First-principles data

- α-cristobalite SiO2(101) with 4.9 single silanols per nm², band of the Si-O stretch of OH bonded to Si (mixed with the bend of OH bonded to Si; motion of the slab's own bonds; one mode per cell) at the reacting site before the step Hf-O-H* + Zr(NMe2)4 → Hf-O-Zr(NMe2)3* + HNMe2 (earlier: HfCl4 binds at O-H and loses Cl as HCl, then H2O replaces the grafted group's Cl with OH, releasing HCl (three times)), 1.6 nm² cell: r²SCAN+rVV10 mean bond distance of the stretching bonds 1.614 Å, Cartesian interatomic force constant along the bond 28.0 eV/Å², band composition (share of the assigned motion) 48 %